Calculated properties

Within r²SCAN, cobalt nickel gold nitride (CoNi2AuN) (No. 123) is found to have a Fermi-level DOS including spin-orbit effects of 0.47 per eV per atom. the Sr-Pt-Cu compound Sr2Pt2Cu (No. 71) was studied in r²SCAN, where its Fermi-level DOS including spin-orbit effects equals 0.33 per eV per atom.